a-InGaZnO4, O atom (neighbours Ga at 1.93 Å (which has 5 O), Zn at 2.15 Å (4 O), In at 2.23 Å (6 O), In at 2.23 Å (4 O); 2.47 Å from the defect) at an O vacancy (charge +2; the missing O was bonded to 1 In, 1 Ga and 1 Zn; nearest metals Ga at 2.1 Å, Zn at 2.1 Å, In at 2.5 Å, Ga at 3.0 Å and Zn at 3.4 Å)
functional: r2SCAN
remark: such values missed their lab check; a learned potential made the glass
¹⁷O C_Q: 2.99 MHz
EFG asymmetry parameter η: 0.41